Calculated properties

Formula	Symmetry	System	Functional	Remark	Result
NiAs-type CuSn	-	Rh_Sn center, 1 in 16	DFT (r2SCAN)	doubtful	substitution energy 1.24 eV
Zn5Au	P-62m	(10-10) surface, 4.1 Å film	DFT-PBEsol	-	surface energy 1.12 J/m²
In4IrSc5	P4/mmm	-	DFT (r2SCAN)	-	magnetic moment 0.05 μB per atom
InAu3CuSb	R3m	-	DFT (LDA)	-	calculated band gap 0.00 eV
zinc-blende ZnS	F-43m	Mg substituting for Zn, 1 in 16	MS0	doubtful: it includes the strain energy of another functional's geometry	substitution energy -1.49 eV
HfTiCu	-	(110) film, about 11 Å thick, with Au for the outermost Cu	DFT (r2SCAN)	-	density of states within about 0.2 eV of the Fermi level 0.626 states/eV per atom; spin polarisation near the Fermi level 8.03 %; largest spin moment on one atom 1.103 μB
CaYPd8B2	P-31m	neutral B-on-Pd antisite (13-fold site), 36-atom cell, from the pure elements	hybrid DFT (HSE06)	doubtful: it includes the strain energy of another functional's geometry	formation energy 2.01 eV
Cd8Sr12GeP15	Cm	-	DFT-PBEsol	doubtful	largest spin moment on one atom 0.019 μB
GaIn5As6	P3m1	P_As center (site 6 of 6), 1 in 18	DFT (LDA)	doubtful: it includes the strain energy of another functional's geometry	substitution energy -0.05 eV
InTi4GeC2	P-6m2	(11-20) surface, 4.6 Å film	DFT (r2SCAN)	-	density of states within about 0.2 eV of the Fermi level 0.575 states/eV per atom
AlGaAsSb	P-4m2	neutral As_Ga center, 32-atom cell, from the pure elements	BEEF-vdW	doubtful: it includes the strain energy of another functional's geometry	formation energy 1.67 eV
Al3Co3NbTa	P4mm	neutral Ta_Nb center, 32-atom cell, from the pure elements	DFT-PBEsol	-	formation energy 0.17 eV
Rh3In	Pmmn	(100) surface, 4.5 Å film	hybrid DFT (HSE06)	-	work function 4.61 eV
Ag8SF6	R-3	O_F center, 1 in 12	hybrid DFT (HSE06)	doubtful: it includes the strain energy of another functional's geometry	substitution energy 3.23 eV
Sn5BaTe6	C2/m	(010) surface, 6.8 Å film	DFT (r2SCAN)	-	work function 4.74 eV
Zn5AgSc4	P4/mmm	(110) surface, 4.6 Å film	DFT-PBEsol	-	work function 3.86 eV